MS-PBEl gives rhombohedral Li₆Pd [R3̄m] (remark: doubtful: it includes the strain energy of another functional's geometry) a formation energy of -0.15 eV per atom.

In experiments on HgS (cinnabar, P3121), the formation enthalpy is -13.9 kcal/mol (298 K). r²SCAN predicts that NaCl-type mercury sulfide has a formation energy of -0.04 eV per atom.

PET-OMat-S (machine-learned potential) gives MnFe6Co [Pmm2] a formation energy of 0.01 eV per atom.

GGA-PBEsol gives Sr3Ta2O3S4 [P63] a formation energy of -2.20 eV per atom.

r²SCAN predicts that orthorhombic IrRhMo₄WTa [Pmm2] has a formation energy of -0.10 eV per atom.

PET-OMat-S (machine-learned potential) gives rhombohedral CdHgTe₂ [R3m] a formation energy of -0.31 eV per atom.

HSE predicts that rhombohedral InRu₄Nb₃ [R3̄m] has a formation energy of -0.41 eV per atom.

r²SCAN predicts that hexagonal GaNiZr [P6̄2m] has a formation energy of -0.70 eV per atom.

LDA gives Li2PdBr6 [R-3] a formation energy of -1.16 eV per atom.

HSE gives In3NAsSb [Cm] (Cm order with 56% unlike pairs) (remark: doubtful: it includes the strain energy of another functional's geometry) a formation energy of 0.10 eV per atom.

LDA predicts that monoclinic Ir₂Nb [C2/m] has a formation energy of -0.43 eV per atom.

SCAN gives tetragonal Ir₈Ta [I4/mmm] (remark: doubtful: it includes the strain energy of another functional's geometry) a formation energy of -0.25 eV per atom.

GGA-PBEsol predicts that Pb2BeSnTe4 [P2/m] has a formation energy of -0.15 eV per atom.

AM05 predicts that tetragonal Ti₅GeSi₂ [I4/mcm] (remark: doubtful: it includes the strain energy of another functional's geometry) has a formation energy of -0.80 eV per atom.

MACE-MPA-0 (machine-learned potential) gives orthorhombic RhSrO₃ [Imma] a formation energy of -1.74 eV per atom.

HSE gives hexagonal AcCsTe₂ [P6₃/mmc] a formation energy of -1.73 eV per atom.